formula & case & theory & remark & result \\
\hline
amorphous HfO2 surface bearing 6.7 OH groups per nm² & reaction [CH3S]* + HfCl4 → Cl* + [CH3S]HfCl3 at a full inhibitor layer of methanethiol (bound by MeSH + OH* → CH3S* + H2O; 3.3 per nm²), surface cell area 1.19 nm² & ωB97M-V//r²SCAN+rVV10 & not checked against measurements; in the adsorbed product the ligand only bridges to the surface; one patch of a glass that a learned potential made & reaction energy before product desorption, relative to the separated reactants -1.32 eV \\
W (110), bare & reaction HfI4 → HfI3* + I* at a full inhibitor layer of aniline (bound by aniline → C6H6N* + ½ H2; 2.7 per nm²), less one molecule per cell,, surface cell area 1.48 nm² & r²SCAN+rVV10 & - & Bader charge of the reacting Hf atom at the transition state 1.63 e; Bader charge of the reacting I atom at the transition state -0.41 e \\
clean TiN(100) surface & reaction Ru(tmm)(CO)3 → Ru(tmm)(CO)2* + CO* (Ru(tmm)(CO)3 = tricarbonyl(trimethylenemethane)ruthenium) at a full inhibitor layer of dichlorodimethylsilane (bound by SiMe2Cl2 → SiC2H6Cl* + Cl*; 1.7 per nm²), surface cell area 1.78 nm² & r²SCAN+rVV10 & not checked against measurements & reaction energy before product desorption, relative to the separated reactants -0.14 eV \\
chlorine-functionalized SiO2(101) in the α-cristobalite phase with 4.9 Cl per nm² & reaction Mo(PhEt)2 → Mo(PhEt)* + PhEt (Mo(PhEt)2 = bis(ethylbenzene)molybdenum), in-plane cell area 1.63 nm², pressure of the gas 10 Pa & transition-state theory on ωB97M-V//r²SCAN+rVV10 & r2SCAN+rVV10 missed its lab check on sticking probabilities; a higher saddle may lie on the way; a lower path may exist; an upper limit & Arrhenius activation energy of the reaction from the adsorbed state at 250 °C 2.55 eV; lg(k/s⁻¹) for the reaction starting from the adsorbed state, 250 °C -11.1; log10 of the reaction probability at 250 °C -22.9 \\
Ru (0001), bare & reaction HfCp2Me2 → C12H15Hf* + H* (by C-H scission; HfCp2Me2 = bis(cyclopentadienyl)dimethylhafnium) at a full inhibitor layer of acetic acid (bound by AcOH → C2H3O2* + ½ H2; 7.6 per nm²), less one molecule per cell,, surface cell area 1.57 nm² & optB88-vdW//r²SCAN+rVV10 & not checked against measurements; a product has no bond to the surface, and might desorb; includes a rearrangement of the surface; other bonds change too; the inhibitors move aside, over an unknown barrier & reaction energy before product desorption, relative to the separated reactants 0.28 eV \\